Task: estimate the DFT-r2SCAN result for the H interstitial in ordered Mg0.25Cd0.75Te (I-42m, #121) (remark: may include the filling of a band).
Answer: binding energy E_b of one inserted H atom -1.96 eV

Task: estimate the DFT-r2SCAN result for the H interstitial in MgHf2TiN4 (P-6m2, #187).
Answer: binding energy E_b of one inserted H atom -1.09 eV, effective volume of one added hydrogen atom 2.1 Å³ and change in total magnetization of the cell upon insertion of one H atom 0.00 μB

Task: estimate the DFT-r2SCAN result for the H interstitial in Mn7Fe5Ge6 (Amm2, #38).
Answer: binding energy E_b of one inserted H atom -0.27 eV, effective volume of one added hydrogen atom 1.0 Å³, change in total magnetization of the cell upon insertion of one H atom -0.75 μB and net magnetic moment reduction caused by one added H atom 0.75 μB

Task: estimate the DFT-r2SCAN result for the H interstitial in Ta3VOs4Ir4Zn4 (P-43m, #215).
Answer: binding energy E_b of one inserted H atom -1.05 eV, effective volume of one added hydrogen atom 3.7 Å³ and change in total magnetization of the cell upon insertion of one H atom 1.08 μB

Q: What does DFT-r2SCAN give for the H interstitial in GdDy3Ni4 (Pm, #6) (remark: 4f moments left out)?
A: The binding energy E_b of one inserted H atom is 0.47 eV, the effective volume of one added hydrogen atom is 1.4 Å³ and the change in total magnetization of the cell upon insertion of one H atom is -0.20 μB.

Q: What does DFT-r2SCAN give for the H interstitial in W17FeSi36 (P4/mmm, #123)?
A: The binding energy E_b of one inserted H atom is -1.34 eV, the effective volume of one added hydrogen atom is 3.7 Å³ and the change in total magnetization of the cell upon insertion of one H atom is 0.02 μB.

Task: estimate the DFT-r2SCAN result for the H interstitial in neodymium aluminum oxide (Imma, #74) (remark: may include the filling of a band).
Answer: binding energy E_b of one inserted H atom -3.55 eV

Q: What does DFT-r2SCAN give for interstitial H in La2PdGa (Pmmn)?
A: The binding energy E_b of one inserted H atom is 0.90 eV, the effective volume of one added hydrogen atom is 1.5 Å³ and the change in total magnetization of the cell upon insertion of one H atom is 0.00 μB.

Task: estimate the DFT-r2SCAN result for the H interstitial in promethium hexaboride (Pm-3m, #221) (remark: 4f moments left out).
Answer: binding energy E_b of one inserted H atom -1.51 eV, effective volume of one added hydrogen atom 3.4 Å³ and change in total magnetization of the cell upon insertion of one H atom 0.00 μB

Q: What does DFT-r2SCAN give for the H interstitial in Ir2HfIn (I4/mmm, #139)?
A: The binding energy E_b of one inserted H atom is -0.48 eV, the effective volume of one added hydrogen atom is 2.6 Å³ and the change in total magnetization of the cell upon insertion of one H atom is 0.00 μB.

Task: estimate the DFT-r2SCAN result for interstitial H in Y2ThNi2 (C2/m).
Answer: binding energy E_b of one inserted H atom 1.07 eV, effective volume of one added hydrogen atom 1.4 Å³ and change in total magnetization of the cell upon insertion of one H atom -0.86 μB

Task: estimate the DFT-r2SCAN result for the H interstitial in Co3BeSi2 (Cmmm, #65).
Answer: binding energy E_b of one inserted H atom -1.40 eV, effective volume of one added hydrogen atom 3.6 Å³ and change in total magnetization of the cell upon insertion of one H atom 0.80 μB